DFT results

Q: What does DFT (PBEsol) give for Mg3Mn2FePt6 (Cmmm, no. 65) (remark: not the ground state; doubtful: it relaxed to a cell whose proportions differ from the given one's by over 8%)?
A: The energy relative to the composition-weighted average of MgFePt2 and MgMnPt2 in their P4/mmm forms is 11.77 meV/atom, the νH is 0.303, the isotropic aggregate VP is 4.370 km s⁻¹, the aggregate shear-wave velocity VS is 2.322 km s⁻¹ and the ΘD (elastic) is 315.1 K.

Task: estimate the DFT-LDA result for Mg3MnFe2Pt6 (Cmmm, no. 65) (remark: not the ground state; doubtful: it includes the strain energy of another functional's geometry).
Answer: energy relative to the composition-weighted average of MgFePt2 and MgMnPt2 in their P4/mmm forms 14.55 meV/atom